Computed values

Calculations on CdZnTe2 (space group Cm) (at 300 K) with r2SCAN+rVV10 yield a third-order force as a percentage of the second-order force for classical thermal displacements of 23, a percentage contribution of four-phonon processes to the scattering of heat-carrying phonons of 23 and a percentage contribution of tunneling to thermal conductivity of 2.

Calculations on electrons in monoclinic CuAgGeSe$_3$ (space group Cc) with r2SCAN with spin–orbit coupling (remark: The undoped crystal's own electrons and holes change the coefficient by 10 μV/K or more up to 10¹⁸ per cm³ at 300 K, up to 10¹⁹ at 600 K and up to 10²⁰ at 900 K, and the second set's often at heavier doping and lower temperature too. Those values hang on the gap, and on giving electrons and holes the same relaxation time. r2SCAN usually makes a gap too narrow. HSE06 gives these bands a gap of 0.41 eV) yield a Seebeck coefficient (1e+18 cm⁻³ doping, 900 K) of -57 μV K⁻¹, a Seebeck coefficient (1e+19 cm⁻³ doping, 900 K) of -75 μV K⁻¹ and a Seebeck coefficient (1e+20 cm⁻³ doping, 900 K) of -140 μV K⁻¹.

With r2SCAN+rVV10 and r2SCAN, we obtain for monoclinic Li$_3$TeO$_4$H (space group P2$_1$/m) a wavenumber ν̃ of the most intense IR line of 462 cm^-1, an integrated intensity of the strongest infrared absorption band of 722 km/mol, a total IR intensity of 4040 km/mol and a highest polar longitudinal optical phonon frequency of 3783 cm^-1.

Calculations on Cs2TlBiF6 (space group Fm-3m) with DFT-r2SCAN (remark: has imaginary modes) yield a lowest phonon frequency ω$_{min}$ (imaginary shown as negative) of -71 cm^-1 and a maximum phonon frequency of 457 cm^-1.

With DFT-r2SCAN, we obtain for the V 2p core level of V5Si3 (space group I4/mcm) (reference: vanadium, in space group 229) a binding energy with respect to E$_F$ of 512.49 eV, a XPS binding energy shift of 0.39 eV, an initial-state shift of 0.35 eV and a screening contribution to ΔE$_B$ of 0.04 eV.

Calculations on tetragonal indium aluminum antimonide InAlSb$_2$ (space group I-42d) with DFT-r2SCAN yield an ordinary refractive index of 3.476 and a refractive index n$_c$ (E ∥ c) of 3.443.

With DFT-r2SCAN, we obtain for C14 Laves phase Co$_2$Ta (at 300 K) a median phonon MFP for thermal transport of 18 nm, a median velocity of the phonons responsible for heat conduction of 2.0 km s⁻¹ and a κ-weighted median phonon relaxation time of 11 ps.

With DFT-r2SCAN, we obtain for rhombohedral barium iridium tantalum oxide Ba$_4$Ir$_3$TaO$_{12}$ (space group R-3m) a mean longitudinal optical phonon energy of 48 meV.